crystal & space group & method & formation energy [eV/atom] \\
\hline
Zr13Rh7 & P3m1 & r2SCAN & -0.58 \\
ThMg$_3$C & Cmcm & PBEsol & 0.06 \\
Ca$_4$GeS$_5$ & P2$_1$/m & r²SCAN+rVV10 & -2.02 \\
Ca$_2$GeI$_6$ & R$\bar{3}$ & r²SCAN+rVV10 & -1.33 \\
TiMo$_2$C & I4/mmm & PBE & -0.35 \\
ZrNbS$_4$ & P2/m & r2SCAN & -1.44 \\
SrTa$_2$S$_4$ & Pmm2 & r2SCAN & -1.56 \\
In$_4$Sn & P2$_1$/m & r²SCAN+rVV10 & 0.01 \\
CaGa$_2$Br$_4$ & Cmmm & r²SCAN+D3 & -1.26 \\
AgBa2PF2 & P63/mmc & BEEF-vdW & -2.31 \\
Li$_3$NbO$_4$ & P6$_3$mc & r²SCAN+rVV10 & -2.63 \\
MgCuSn & P4/nmm & PBEsol & -0.15 \\